Simulation summary

crystal, symmetry, theory, remark, result
Na2AgBr3, Immm, r2SCAN+rVV10, -, hole mass (along b) 0.49 m_e; hole mass (along a) 11 m_e; hole mass (along c) 22 m_e
Ti2NiB2, Cmmm, r²SCAN, "metallic, and in good metals electrons carry most of the heat", bulk over shear modulus 1.41; longitudinal sound speed 8.61 km/s; transverse sound speed 5.19 km/s; mean sound speed 5.74 km/s; Debye temperature 782 K; minimum lattice thermal conductivity 2.2 W/(m K)
Y3Ag2Zn7, R-3m, r²SCAN, -, states at the Fermi level 0.53 per eV per atom
BaCdBe2Cl8, R-3, r2SCAN+SOC, -, valence spin splitting 0.00 meV; valence spin splitting coefficient α 0.00 eV Å; conduction spin splitting 0.00 meV; conduction spin splitting coefficient α 0.00 eV Å
CaPbInCl5, C2/c, r2SCAN+rVV10, -, field gradient Vzz (In) 3.25 ×10²¹ V/m²; field gradient's asymmetry (In) 0.26; quadrupole coupling size (In) 60.6 MHz; highest NQR line (In) 10.1 MHz
MnNi9Ga2, P4/mmm, r²SCAN, -, mean Bader basin volume (Mn) 10.0 Å³; mean Bader basin volume (Ni) 11.3 Å³; mean Bader basin volume (Ga) 11.0 Å³
ordered Sc3Ga0.5Al0.5, P4/mmm, r²SCAN, -, wavelength (dip in reflectance) 390 nm; reflectance (dip in reflectance) 38 %
C18H17BrO2S, P-1, r2SCAN+rVV10 shifted to the HSE06 gap, -, refractive index at long wavelengths 1.81; electronic permittivity 3.29; refractive index at 589 nm 1.86; birefringence at long wavelengths 0.240; birefringence at 589 nm 0.271; Abbe number 22
C3H9SBr, P21/m, r2SCAN+rVV10, -, hole mass (at 9° from [10−1]) 6.2 m_e; hole mass (along b) 6.2 m_e; hole mass (at 3° from [101]) 8.5 m_e
BeH2Br2, C2/c, r2SCAN+rVV10, -, electron mass within layers 0.35 m_e; electron density of states mass 1.4 m_e; effective density of conduction states at 300 K 4.1e+19 per cm³; distance to the next conduction band 0.00 eV; hole mass 1.3 m_e; hole mass within layers 0.89 m_e
LaPdGe2, Cmcm, r²SCAN, "metallic, and in good metals electrons carry most of the heat", electronic thermal conductivity by Wiedemann Franz at 300 K 25 W/(m K); bulk over shear modulus 2.30; longitudinal sound speed 4.47 km/s; transverse sound speed 2.35 km/s; mean sound speed 2.62 km/s; Debye temperature 282 K; minimum lattice thermal conductivity 0.67 W/(m K)
Sr2GaSn2, C2/m, r²SCAN, -, theoretical band gap with spin-orbit coupling 0.00 eV
Ti5TaAl4, P4/mmm, r²SCAN, -, volume 16.5 Å³ per atom
Sc5TiAs6, C2/m, r²SCAN, -, mean interband ε2 from 800 to 2500 nm 11
ScRhAgIn, F-43m, r²SCAN, -, nearest neighbours (Rh–In) 2.84 Å; nearest neighbours (Sc–Ag) 2.84 Å
Y4Pd12Zn, Im-3m, r²SCAN, "metallic, and in good metals electrons carry most of the heat", bulk over shear modulus 3.23; longitudinal sound speed 4.50 km/s; transverse sound speed 2.11 km/s; mean sound speed 2.37 km/s; Debye temperature 273 K; minimum lattice thermal conductivity 0.72 W/(m K)
Y3Ni7As4, C2/m, r²SCAN, -, interband ε2 (3 eV) 12; interband ε2 (5 eV) 8.2
AcAlTeO6, P-31c, r²SCAN, -, nearest neighbours (Al–O) 1.92 Å; nearest neighbours (Te–O) 1.93 Å; nearest neighbours (Ac–O) 2.54 Å
YMgAl, P-62m, r²SCAN, -, interband ε2 (0.5 eV) 36; interband ε2 (0.75 eV) 44; interband ε2 (1 eV) 42; interband ε2 (1.25 eV) 43; interband ε2 (1.5 eV) 38; interband ε2 (2 eV) 23
CsK2CeF6, R3, r2SCAN+U, -, field gradient Vzz (Cs) 5.75 ×10²¹ V/m²; field gradient's asymmetry (Cs) 0.00; quadrupole coupling size (Cs) 0.477 MHz; highest NQR line (Cs) 0.102 MHz
Cs2PtICl3, Amm2, r2SCAN+rVV10, -, electron mass (along c) 0.47 m_e; electron mass (along b) 0.78 m_e; electron mass (along a) 11 m_e
Pb2CrF6, P-1, r2SCAN+U shifted to the HSE06 gap, -, refractive index at long wavelengths 1.79; electronic permittivity 3.19; refractive index at 589 nm 1.82; birefringence at long wavelengths 0.014; birefringence at 589 nm 0.016; Abbe number 38
MgGe2O5, P-1, r²SCAN, -, bulk modulus 157 GPa
Zr2Pd3Au4, C2/m, r²SCAN, -, states at the Fermi level per eV per atom of its element (Zr 4d) 0.63; states at the Fermi level per eV per atom of its element (Pd 4d) 0.18; states at the Fermi level per eV per atom of its element (Au 5d) 0.056